Computed values

[the relaxation of a second structure type (r2SCAN)] PaO2 in Fm-3m: calculated E_g^KS(rutile phase) − E_g^KS(initial phase) = 0.86 eV, volume change on transformation to the rutile structure = 22.4 %